DFT results

When VTaMoRu (space group P4mm) is calculated with DFT (PBEsol), the elastic-constant Debye temperature TD is 406.8 K.
When SnBiSe3 (space group R-3) is calculated with BEEF-vdW (remark: without LO-TO splitting), the ω_max(Γ) is 224 cm⁻¹.
When RaPdO3 (space group P63mc) is calculated with PET-MAD-S 1.6 (machine-learned potential), the bulk modulus B is 74 GPa.
When Ta4NbN5 (space group P-6m2) is calculated with SevenNet-l3i5 (machine-learned potential) (remark: without LO-TO splitting), the ω_max(Γ) is 681 cm⁻¹.
We ran DD-RSH-CAM on Cs2AuBr (space group P4/mmm) (using the Cs2AuCl cell parameters) and found that its calculated band-gap energy is 3.11 eV.
When Ba4BiTaO8 (space group Cmmm) is calculated with r²SCAN+D3(BJ) (remark: without LO-TO splitting), the ω_max(Γ) is 801 cm⁻¹.
We ran r²SCAN+rVV10 on Pt3Se4Te2 (space group C2/m) (remark: doubtful: it includes the strain energy of another functional's geometry) and found that its ΔEf is -0.42 eV/atom.
We ran PET-MAD-S 1.6 (machine-learned potential) on Mg3TaRh4 (space group R-3m) (remark: without LO-TO splitting) and found that its ω_max(Γ) is 311 cm⁻¹.